crystal & space group & system & method & remark & result \\
\hline
Ni₃Ge (nickel germanide) & P6₃/mmc, no. 194 & - & hybrid DFT (HSE06) & - & density of states within about 0.2 eV of the Fermi energy 0.348 states/eV per atom \\
Rh-In-Sn compound Rh₂In₂Sn & P3̄m1, no. 164 & - & hybrid DFT (HSE06) & - & density of states within about 0.2 eV of the Fermi energy 0.338 states/eV per atom; isotropic shear modulus μ (Hill approximation) 57.45 GPa; Young's modulus (Voigt–Reuss–Hill average) 151.3 GPa; single-crystal elastic constant C11 210.8 GPa; single-crystal elastic constant C12 104.8 GPa; single-crystal elastic constant C13 93.73 GPa \\
Ru-Au compound RuAu & P4/nmm, no. 129 & - & DFT-PBEsol & - & density of states within about 0.2 eV of the Fermi energy 0.819 states/eV per atom; average v_F 4.114 10⁵ m/s; isotropic shear modulus μ (Hill approximation) 79.43 GPa; Young's modulus (Voigt–Reuss–Hill average) 212.9 GPa; single-crystal elastic constant C11 401.6 GPa; single-crystal elastic constant C12 127.9 GPa \\
Ti-Cd compound TiCd₂ & P6/mmm, no. 191 & - & DFT (r2SCAN) & - & density of states within about 0.2 eV of the Fermi energy 0.981 states/eV per atom; average v_F 2.586 10⁵ m/s; spin polarization near E_F 52.44 %; largest single-site spin moment (m_max) 1.074 Bohr magnetons \\
Mg-La-Ag compound Mg₂LaAg & F4̄3m, no. 216 & - & optB86b-vdW & - & density of states within about 0.2 eV of the Fermi energy 0.553 states/eV per atom; average v_F 3.486 10⁵ m/s \\
δ-WN & P-6m2 & +3.6% shear strain between [1-100] and [11-20] & DFT (r2SCAN) & - & density of states within about 0.2 eV of the Fermi energy 0.500 states/eV per atom; average v_F 7.268 10⁵ m/s; E(ε) − E(0) 10.51 meV atom⁻¹; stress in shear 9.008 GPa \\
Mn₂CoGe (manganese cobalt germanide) & F4̄3m, no. 216 & - & hybrid DFT (HSE06) & - & density of states within about 0.2 eV of the Fermi energy 0.164 states/eV per atom; spin polarization near E_F 65.71 %; largest single-site spin moment (m_max) 3.984 Bohr magnetons \\
Nb2CuCS2 & P3m1 & at 7.5 GPa & LAK & - & density of states within about 0.2 eV of the Fermi energy 0.233 states/eV per atom \\
Mo₃S₂Se₄ & P3̄m1, no. 164 & - & optB86b-vdW & - & density of states within about 0.2 eV of the Fermi energy 0.396 states/eV per atom \\
Ca2Pd2In & Immm & on the lattice of Ca2Pd2Ag & rev-vdW-DF2 & - & density of states within about 0.2 eV of the Fermi energy 0.562 states/eV per atom \\
AuGa & P63/mmc & on the lattice of AuSn & hybrid DFT (HSE06) & - & density of states within about 0.2 eV of the Fermi energy 0.501 states/eV per atom; average v_F 8.187 10⁵ m/s \\
rock-salt ZnSe & - & - & DFT (LDA) & - & density of states within about 0.2 eV of the Fermi energy 0.353 states/eV per atom; average v_F 5.172 10⁵ m/s \\
La₂Ag₃AuSi₄ (lanthanum silver gold silicide) & C222, no. 21 & external pressure of 3 GPa & vdW-DF-cx & - & density of states within about 0.2 eV of the Fermi energy 0.250 states/eV per atom \\
Zr6GaZn & P-6m2 & - & DFT-PBEsol & - & density of states within about 0.2 eV of the Fermi energy 1.040 states/eV per atom; isotropic shear modulus μ (Hill approximation) 40.37 GPa; Young's modulus (Voigt–Reuss–Hill average) 107.4 GPa; single-crystal elastic constant C11 153.4 GPa; single-crystal elastic constant C12 91.91 GPa; single-crystal elastic constant C13 71.10 GPa \\
Y-Ti compound YTi₃ & Cmcm, no. 63 & - & hybrid DFT (HSE06) & - & density of states within about 0.2 eV of the Fermi energy 0.628 states/eV per atom \\
FeIr7 & Fm-3m & - & MS0 & not the ground state & density of states within about 0.2 eV of the Fermi energy 0.767 states/eV per atom; spin polarization near E_F 14.08 %; largest single-site spin moment (m_max) 3.367 Bohr magnetons \\
1T-VSe₂ & P3̄m1, no. 164 & (0001) in-plane biaxial strain of -0.8% & DFT (LDA) & - & density of states within about 0.2 eV of the Fermi energy 0.852 states/eV per atom; average v_F 2.786 10⁵ m/s; largest single-site spin moment (m_max) 0.000 Bohr magnetons \\
TiMoN (titanium molybdenum nitride) & P4/nmm, no. 129 & - & vdW-DF3-opt2 & - & density of states within about 0.2 eV of the Fermi energy 0.621 states/eV per atom \\
LiNi₄Sb (lithium nickel antimonide) & F4̄3m, no. 216 & - & DFT (r2SCAN) & - & density of states within about 0.2 eV of the Fermi energy 0.843 states/eV per atom \\
La₃Sb₂S & P3̄m1, no. 164 & - & r2SCAN+SOC & - & density of states within about 0.2 eV of the Fermi energy 0.360 states/eV per atom \\
Cs₂NaZnF₆ (cesium sodium zinc fluoride) & Fm3̄m, no. 225 & - & r2SCAN+SOC & doubtful: the average over energy may be far from the value at the Fermi level itself, and can even change the other way & density of states within about 0.2 eV of the Fermi energy 0.919 states/eV per atom \\
NbMoAl6 & P4/mmm & - & DFT (r2SCAN) & - & density of states within about 0.2 eV of the Fermi energy 0.420 states/eV per atom \\
Ir₄NiSi₂ (iridium nickel silicide) & R3̄m, no. 166 & (0001) in-plane biaxial strain of +3% & LAK & - & density of states within about 0.2 eV of the Fermi energy 0.590 states/eV per atom \\
Ca2YS3 & P-3m1 & -1.5% uniaxial strain along [0001] & mBEEF & - & density of states within about 0.2 eV of the Fermi energy 0.235 states/eV per atom; E(ε) − E(0) 1.251 meV atom⁻¹; σ (uniaxial, tension positive) -1.371 GPa \\